Crystal; Theory; Remark; Computed band gap of the dielectric [eV]
amorphous AlTaO4/GaN insulator-semiconductor interface; dielectric-dependent PBE0; a learned potential made the glass; 6.36
amorphous Al0.6Be0.4O1.3/GaN insulator-semiconductor interface; dielectric-dependent PBE0; a learned potential made the glass; 7.65
amorphous ErScO3/4H-SiC insulator-semiconductor interface; dielectric-dependent PBE0; "a learned potential made the glass; 4f levels left out"; 5.67
amorphous Al0.5Si0.5O1.5N0.17/GaN insulator-semiconductor interface; dielectric-dependent PBE0; a learned potential made the glass; 7.49
amorphous Y0.6B0.4O1.5/4H-SiC insulator-semiconductor interface; dielectric-dependent PBE0; a learned potential made the glass; 6.82
amorphous Ba2La2O5 on 4H-SiC; dielectric-dependent PBE0; a learned potential made the glass; 4.25
amorphous MgTiO3/4H-SiC insulator-semiconductor interface; dielectric-dependent PBE0; a learned potential made the glass; 5.24
amorphous Al0.9P0.1O1.6/GaN insulator-semiconductor interface; dielectric-dependent PBE0; a learned potential made the glass; 7.58
amorphous Hf0.9Mg0.1O1.16N0.5/4H-SiC insulator-semiconductor interface; dielectric-dependent PBE0; a learned potential made the glass; 4.41
amorphous Ti0.6Hf0.4O1.71N0.19 on 4H-SiC; dielectric-dependent PBE0; a learned potential made the glass; 4.29
amorphous Al0.9Sc0.1O0.91N0.39/4H-SiC insulator-semiconductor interface; dielectric-dependent PBE0; a learned potential made the glass; 5.35
amorphous Sc0.6Hf0.4O1.7 on GaN; dielectric-dependent PBE0; a learned potential made the glass; 6.10
amorphous Hf0.8B0.2O1.9/GaN insulator-semiconductor interface; dielectric-dependent PBE0; a learned potential made the glass; 6.32
amorphous Al0.7In0.3O1.5 on GaN; dielectric-dependent PBE0; a learned potential made the glass; 5.08
amorphous Y0.6Hf0.4O1.7/GaN insulator-semiconductor interface; dielectric-dependent PBE0; a learned potential made the glass; 6.00
amorphous Mg0.6Al0.4O1.2/4H-SiC insulator-semiconductor interface; dielectric-dependent PBE0; a learned potential made the glass; 6.40
amorphous Si0.8Sc0.2O1.9/GaN insulator-semiconductor interface; dielectric-dependent PBE0; a learned potential made the glass; 9.05
amorphous Zn0.9Hf0.1O1.1 on GaN; dielectric-dependent PBE0; a learned potential made the glass; 3.38
amorphous Al0.8Dy0.2O1.5/GaN insulator-semiconductor interface; dielectric-dependent PBE0; "a learned potential made the glass; 4f levels left out"; 6.82
amorphous ErTaO4/4H-SiC insulator-semiconductor interface; dielectric-dependent PBE0; "a learned potential made the glass; 4f levels left out"; 5.70
amorphous Mg0.9Zr0.1O1.1/GaN insulator-semiconductor interface; dielectric-dependent PBE0; a learned potential made the glass; 5.73
amorphous P0.6Al0.4O2.1/4H-SiC insulator-semiconductor interface; dielectric-dependent PBE0; a learned potential made the glass; 9.24
amorphous Al0.9La0.1O1.5/GaN insulator-semiconductor interface; dielectric-dependent PBE0; a learned potential made the glass; 7.06
amorphous Ca0.5Zr0.5O1.09N0.27 on 4H-SiC; dielectric-dependent PBE0; a learned potential made the glass; 4.54